With Meep, on r2SCAN+rVV10, we obtain for C3NbTi5 in C2/m a wire-grid extinction ratio at 365 nm of 29.6 dB and a wire-grid transmittance at 365 nm of 65 %.
Calculations on Cu4Nd3Si4 in Immm with r2SCAN yield a density of 6.54 g/cm³, an energy above competing phases of -8 meV/atom and a states at Fermi level of 0.38 per eV per atom.